Simulation summary

ωB97X-D3(BJ) predicts that gaseous SiH2FI⁺ (doublet, cation of: fluoroiodosilane) has an unpaired spin population on fluorine from Hirshfeld analysis of 0.00 and an unpaired spin population on iodine from Hirshfeld analysis of 0.95.
ωB97X-D3(BJ) predicts that gaseous CHFI (name: fluoroiodomethyl radical) has an unpaired spin population on fluorine from Hirshfeld analysis of 0.12 and an unpaired spin population on iodine from Hirshfeld analysis of 0.15.
ωB97X-D3(BJ) predicts that gaseous SiHFBr2⁻ (doublet, anion of: dibromofluorosilane) has an unpaired spin population on fluorine from Hirshfeld analysis of 0.03 and a Hirshfeld spin population ρ_spin of each Br of 0.19.
ωB97X-D3(BJ) predicts that gaseous InHFCl⁻ (doublet, anion of: chlorofluorohydridoindium) has an unpaired spin population on fluorine from Hirshfeld analysis of 0.05 and an unpaired spin population on chlorine from Hirshfeld analysis of 0.07.